Computed values

Q: What does r2SCAN give for LaPt$_{2}$Sb$_{2}$ (No. 11)?
A: The elastic tensor component C$_{44}$ is 37.4 GPa, the elastic tensor component C$_{55}$ is 34.8 GPa, the elastic tensor component C$_{66}$ is 30.6 GPa, the elastic tensor component C$_{15}$ is 7.2 GPa, the elastic tensor component C$_{25}$ is -5.9 GPa and the elastic tensor component C$_{35}$ is 1.3 GPa.

Q: What does r2SCAN+rVV10 give for C$_{5}$H$_{4}$N$_{2}$O$_{5}$Sr (No. 14)?
A: The elastic tensor component C$_{11}$ is 140 GPa, the elastic tensor component C$_{12}$ is 42.1 GPa, the elastic tensor component C$_{13}$ is 34.7 GPa, the elastic tensor component C$_{22}$ is 74.8 GPa, the elastic tensor component C$_{23}$ is 33.0 GPa and the elastic tensor component C$_{33}$ is 58.5 GPa.

Q: What does r2SCAN give for CaLa$_{2}$Rh$_{2}$ (No. 127)?
A: The elastic tensor component C$_{11}$ is 83.3 GPa, the elastic tensor component C$_{12}$ is 59.2 GPa, the elastic tensor component C$_{13}$ is 52.5 GPa, the elastic tensor component C$_{33}$ is 97.0 GPa, the elastic tensor component C$_{44}$ is 13.2 GPa and the elastic tensor component C$_{66}$ is 26.3 GPa.

Task: estimate the r2SCAN result for Sr$_{3}$(BO$_{3}$)$_{2}$ (No. 12).
Answer: elastic tensor component C$_{11}$ 194 GPa, elastic tensor component C$_{12}$ 43.3 GPa, elastic tensor component C$_{13}$ 58.7 GPa, elastic tensor component C$_{22}$ 179 GPa, elastic tensor component C$_{23}$ 68.7 GPa and elastic tensor component C$_{33}$ 107 GPa

Task: estimate the r2SCAN result for CaTiRh (P4/nmm).
Answer: elastic tensor component C$_{11}$ 95.3 GPa, elastic tensor component C$_{12}$ 74.1 GPa, elastic tensor component C$_{13}$ 49.0 GPa, elastic tensor component C$_{33}$ 53.7 GPa, elastic tensor component C$_{44}$ 18.0 GPa and elastic tensor component C$_{66}$ 33.4 GPa

Task: estimate the r2SCAN result for TbRhGe (Pnma).
Answer: elastic tensor component C$_{11}$ 203 GPa, elastic tensor component C$_{12}$ 73.2 GPa, elastic tensor component C$_{13}$ 91.6 GPa, elastic tensor component C$_{22}$ 212 GPa, elastic tensor component C$_{23}$ 116 GPa and elastic tensor component C$_{33}$ 171 GPa

Q: What does r2SCAN give for MgZn$_{3}$Ga (No. 11)?
A: The elastic tensor component C$_{11}$ is 78.6 GPa, the elastic tensor component C$_{12}$ is 38.4 GPa, the elastic tensor component C$_{13}$ is 38.1 GPa, the elastic tensor component C$_{22}$ is 151 GPa, the elastic tensor component C$_{23}$ is 42.7 GPa and the elastic tensor component C$_{33}$ is 78.8 GPa.

Task: estimate the r2SCAN+rVV10 result for Mn$_{2}$TiTe$_{6}$ (No. 12).
Answer: elastic tensor component C$_{44}$ 14.7 GPa, elastic tensor component C$_{55}$ 14.9 GPa, elastic tensor component C$_{66}$ 13.2 GPa, elastic tensor component C$_{15}$ 7.0 GPa, elastic tensor component C$_{25}$ -1.2 GPa and elastic tensor component C$_{35}$ 8.8 GPa

Q: What does r2SCAN+rVV10 give for HgC$_{3}$NH$_{4}$Cl$_{2}$ (No. 2)?
A: The elastic tensor component C$_{45}$ is 2.4 GPa, the elastic tensor component C$_{46}$ is 2.3 GPa and the elastic tensor component C$_{56}$ is -0.6 GPa.

Q: What does r2SCAN give for Sr$_{2}$SnMoO$_{6}$ (No. 14)?
A: The elastic tensor component C$_{46}$ is -9.2 GPa.

Q: What does r2SCAN+rVV10 give for RbCuSe$_{4}$ (No. 19)?
A: The elastic tensor component C$_{11}$ is 82.7 GPa, the elastic tensor component C$_{12}$ is 9.0 GPa, the elastic tensor component C$_{13}$ is 7.8 GPa, the elastic tensor component C$_{22}$ is 33.2 GPa, the elastic tensor component C$_{23}$ is 11.5 GPa and the elastic tensor component C$_{33}$ is 31.2 GPa.

Task: estimate the r2SCAN result for Ca$_{3}$LaNi$_{8}$ (No. 160).
Answer: elastic tensor component C$_{11}$ 157 GPa, elastic tensor component C$_{12}$ 75.5 GPa, elastic tensor component C$_{13}$ 70.8 GPa, elastic tensor component C$_{33}$ 161 GPa, elastic tensor component C$_{44}$ 33.3 GPa and elastic tensor component C$_{14}$ -8.1 GPa